Simulation summary

With r2SCAN+U, we obtain for a (0001) slab of Nb₂Ni₄O₉ in P3̄c1, #165 a surface energy of 1.21 J/m2. Calculations on a (1 1 1) slab of Ga₃CuSc₂ in Pmm2, #25 with r2SCAN yield a surface energy of 1.22 J/m2.